DFT results

r2SCAN predicts that an O atom (bonded to 2 In, 1 Ga and 2 Zn; 3.19 Å from the defect) at an O vacancy with one H 2.6 Å away (charge -1; as H on metal; the missing O was bonded to 3 In and 1 Zn; the metals nearest to the vacant site are In at 1.8 Å, Zn at 2.3 Å, In at 2.3 Å, In at 2.6 Å and Zn at 2.8 Å) in a-In–Ga–Zn–O with cation ratio In:Ga:Zn = 2:1:3 (remark: not checked against measurements; a learned potential made the glass; it may ionize in a larger cell; metals trap two of the electrons, and in HSE06 such forms are almost never as stable as charge +1; without the cell's charged background, about 0.2 eV higher per unit of positive charge; with the core hole its sign may differ) has an initial-state ΔBE(O 1s) vs. the O mean in the defect-free film of 0.14 eV and a ΔE_B(O 1s, initial state) with respect to the same site in the defect-free cell of -0.07 eV.
harmonic transition-state theory on r2SCAN+rVV10//rev-vdW-DF2 predicts that the reaction Cu(P(CH3)3)(Cp)* → Cu(cyclo[CCHCHCHCH])(P(CH3)3)* + H* on Al-terminated θ-CuAl2(001) precovered with 6.0 C2H5 per nm² (1.83 nm² cell) (remark: the same calculation in rev-vdW-DF2 missed its lab check on clean surfaces' barriers; the surface itself rearranges; it may split as it lands; the barrier may be too high, as the path starts above the reactants' lowest state; the layer rearranges into a higher form than its reference, and a lower one may exist; the search may have missed a lower arrangement of the layer; may be too fast, as any rise to the separated fragments isn't counted) has a log10(k_f/s⁻¹) at 200 °C of -15.0, a log10(k_f/s⁻¹) at 300 °C of -10.3 and a log10(k_f/s⁻¹) at 400 °C of -7.0.